{"formula": "gas-phase ion-pair formation e⁻ + SiH2(OMe)2 → SiH(OMe)2⁺ + H⁻ + e⁻", "xc": "ωB97M-V//ωB97X-D3(BJ)", "remark": "not checked against measurements", "thermochemical threshold energy at 0 K [eV]": 9.53}
{"formula": "monoclinic zirconium(IV) oxide", "sg": "P21/c", "case": "Mn_{i} center, dopant-favourable growth limit, μ_Mn − μ_Mn(elemental) = 0 eV", "xc": "r2SCAN with HSE06 band edges", "remark": "a lower state may be missing; not converged with the cell's size; an unsure finite-size correction; not checked against measurements", "formation energy with Fermi level at valence band top (charge +5) [eV]": -7.72}
{"formula": "pristine freestanding hexagonal SiO2 bilayer with one NO molecule on it", "case": "in its physisorption well on the way out", "xc": "r2SCAN+rVV10", "largest displacement of an atom of the sheet [Å]": 0.06, "net spin moment [μB]": 1}
{"formula": "Al1 Pt1", "sg": "P213", "case": "freestanding 2.19-nm-thick (100)-oriented thin film, 18 atomic planes, top and bottom Al/Pt-terminated and truncated 0.92 Å above the next Al/Pt plane", "xc": "PBEsol on rescaled r2SCAN geometries", "remark": "this method missed its lab check on elements' work functions", "work function [eV]": 4.57}
{"formula": "[TiBr(OH)3(H2O)2] dissolved in water", "case": "six-coordinate, distorted octahedral, singlet spin state", "xc": "ωB97M-V/SMD//B3LYP-D4 with no outer waters", "Wiberg bond order from Ti to Br": 0.47, "lowest Wiberg bond order from Ti to hydroxide": 0.91, "highest Wiberg bond order from Ti to hydroxide": 1.06, "lowest Wiberg bond order from Ti to water": 0.25, "highest Wiberg bond order from Ti to water": 0.26}
{"formula": "tetragonal perovskite barium metatitanate", "case": "Y_{Ti} center", "xc": "HSE06 hybrid DFT", "remark": "the perfect host is probably unstable at 0 K", "distance from the Y atom to its nearest neighbour, O (charge 0) [Å]": 2.17, "displacement of the Y atom from the lattice site (charge 0) [Å]": 0.09, "distance from the Y atom to its nearest neighbour, O (charge -1) [Å]": 2.17, "displacement of the Y atom from the lattice site (charge -1) [Å]": 0.09}
{"formula": "N on O's site in amorphous In-Ga oxide (In:Ga = 3:1)", "case": "at an O site originally bonded to Ga at 1.84 Å, Ga at 1.98 Å, In at 2.24 Å, In at 2.43 Å", "xc": "HSE06 hybrid DFT", "remark": "a learned potential made the glass; not checked against measurements, and a related check on crystals missed; a single hole may be bound too weakly; one site in one model", "effective correlation energy U [eV]": -0.55}
{"formula": "TiN(111) with a mixed O/OH termination (O:OH = 2:1) filling all sites of the next N layer", "case": "Cl atom (bonded to Mo; accepting an H bond from O; one of 3 alike) of intact adsorbed MoCl5, surface coverage 1.08 nm⁻²", "xc": "r2SCAN+rVV10", "remark": "an idealized termination; may be in another magnetic state; a bond of the surface opens", "bond length Cl-Mo [Å]": 2.34, "hydrogen-bond length from H to its acceptor (accepted from O) [Å]": 2.19, "height above the adsorbate-free surface's top heavy atom [Å]": 3.0}